Computed values

RuAl (Pm-3m, No. 221), K_{Al}, Δμ_i ≤ 0 and vacancy E_f ≥ 0 as the only bounds on the rich limits, no limits from other compounds
functional: PBEsol on r2SCAN geometries
remark: not checked against measurements
heat of solution of bulk potassium at the Ru-rich limit: 6.51 eV
heat of solution of bulk potassium at the Al-rich limit: 7.76 eV

interstitially incorporated Ir in amorphous Y2O3, charge state q = +3, electron chemical potential at midgap, average over the cells' most stable sites
functional: r2SCAN+rVV10 on r2SCAN geometries
remark: not checked against measurements; a learned potential made the glass; the glass settled further in some cells
E_sol vs. bulk Ir: 2.90 eV
insertion energy relative to an isolated Ir atom: -4.68 eV